Calculated properties

Co2Pt2GaGe (P-6m2) by MACE-MPA-0 (machine-learned potential) -> lowest q = 0 optical phonon frequency ν_opt (minus sign if imaginary) 29.16 1/cm
tetragonal Sb2S2Te (I4/mmm) by rSCAN (remark: doubtful) -> DOS within ~0.2 eV of EF 0.115 states/eV per atom